Compound  Symmetry  System  Functional  Remark  Surface energy [J/m2]
RbAg7Ta4Nb4O24  I4mm  (110) surface  r²SCAN  -  1.14
(01-15) Hf3Co8Ga surface  R-3m, No. 166  -  r²SCAN  -  2.28
Sr3Pd2Bi3  Cmcm  (041) surface  r²SCAN  -  0.56
NdFeO3  Pnma  (100) surface  r²SCAN+U+rVV10  -  1.55
MoGe2  Pnma  (100) surface  RPBE  -  1.57
Al32PN31  P-43m  (110) surface  r²SCAN  -  2.25
chalcopyrite CuInSe2  I-42d  (110) surface  r²SCAN+rVV10  -  0.54
Ti5Sn3  P63/mcm  (10-12) surface  r²SCAN  -  1.48
(211) A15 Mo3Ir surface  -  -  r²SCAN  -  2.96
AuSbS  Pnma  (100) surface  r²SCAN  -  0.14
(20-3) Ge3SbTe6 surface  P2_1/m, No. 11  -  r²SCAN+rVV10  -  0.26
Ba2CaWO6 (barium calcium tungstate)  I4/m, No. 87  (112) slab  r²SCAN  -  1.14
(111) Na2SrI4 surface  Cmmm, No. 65  -  r²SCAN+rVV10  -  0.27
(10-13) NaSnP surface  P6_3mc, No. 186  -  r²SCAN+rVV10  may be polar  0.75
(001) ThNbGe surface  I4/mmm, No. 139  -  r²SCAN  -  0.94
V6O13 (hexavanadium tridecaoxide)  C2, No. 5  (001) slab  r²SCAN  -  0.35